DFT results

underdense amorphous InGaZnO4 of density 4.75 g/cm³, Ga atom (bonded to 5 O; 2.97 Å from the defect) at interstitial H (charge -1; as H on metal; nearest metals In at 1.8 Å, Ga at 3.0 Å, Ga at 3.0 Å, In at 3.0 Å and Zn at 3.1 Å)
functional: LAK on r2SCAN geometries
remark: such values missed their lab check; a learned potential made the glass; usually not the lowest form at this charge
⁷¹Ga NMR quadrupolar coupling parameter C_Q: -18.8 MHz